## C14H10CdN12S2 (space group P21/c)
r²SCAN+rVV10 results
NN C–H separation: 1.08 Å
NN C–N separation: 1.17 Å
N–N nearest-neighbor distance: 1.30 Å
NN C–S separation: 1.63 Å
NN Cd–N separation: 2.31 Å

## GaFeY (space group C2/m)
r2SCAN meta-GGA results
Fe–Fe nearest-neighbor distance: 2.42 Å
NN Fe–Ga separation: 2.45 Å
NN Y–Fe separation: 2.68 Å

## AgCu(SeO4)2 (space group P-1)
r2SCAN meta-GGA results
NN Se–O separation: 1.64 Å
NN Cu–O separation: 1.93 Å
NN Ag–O separation: 2.16 Å

## CaLaPt2P2 (space group P-3m1)
r2SCAN meta-GGA results
NN Pt–P separation: 2.39 Å
NN Ca–Pt separation: 3.13 Å
NN La–P separation: 3.16 Å

## Al4Zn6Sr (space group P-6m2)
r2SCAN meta-GGA results
NN Zn–Al separation: 2.58 Å
NN Sr–Zn separation: 3.37 Å

## Cu3OF5 (space group P21)
r2SCAN meta-GGA results
NN Cu–O separation: 1.85 Å
NN Cu–F separation: 1.92 Å

## InNaP2O7 (space group P21/c)
r2SCAN meta-GGA results
NN P–O separation: 1.50 Å
NN In–O separation: 2.09 Å
NN Na–O separation: 2.43 Å

## C19H11BrN2O3 (space group P-1)
r²SCAN+rVV10 results
NN H–N separation: 1.02 Å
NN C–H separation: 1.08 Å
NN C–N separation: 1.16 Å
NN C–O separation: 1.22 Å
C–C nearest-neighbor distance: 1.36 Å
NN C–Br separation: 1.91 Å

## CuSb2F12 (space group P-1)
r²SCAN+U+rVV10 results
NN Sb–F separation: 1.85 Å
NN Cu–F separation: 1.90 Å

## PuCeAs2 (space group P4/mmm)
r²SCAN+rVV10 results
NN Ce–As separation: 2.99 Å
NN Pu–As separation: 2.99 Å

## CeTe2Br2 (space group C2/m)
r²SCAN+rVV10 results
Te–Te nearest-neighbor distance: 2.68 Å
NN Ce–Br separation: 2.86 Å

## Ag2HfSc3 (space group P4/mmm)
r2SCAN meta-GGA results
NN Sc–Ag separation: 2.94 Å
NN Sc–Hf separation: 3.18 Å

## Ba2Ag2SeS2 (space group C2/m)
r²SCAN+rVV10 results
NN Ag–S separation: 2.53 Å
NN Ag–Se separation: 2.70 Å
NN Ba–S separation: 3.09 Å

## Mg3Zr2In3 (space group Pmmm)
r2SCAN meta-GGA results
NN Mg–In separation: 3.05 Å
NN Zr–In separation: 3.07 Å
Mg–Mg nearest-neighbor distance: 3.09 Å

## C18H10F2N2O4 (space group P21/c)
r²SCAN+rVV10 results
NN H–O separation: 1.03 Å
NN C–H separation: 1.08 Å
NN C–O separation: 1.23 Å
NN C–F separation: 1.34 Å
NN C–N separation: 1.34 Å

## Ga2AgSc2 (space group P4/mbm)
r2SCAN meta-GGA results
Ga–Ga nearest-neighbor distance: 2.54 Å
NN Ag–Ga separation: 2.64 Å
NN Sc–Ga separation: 2.81 Å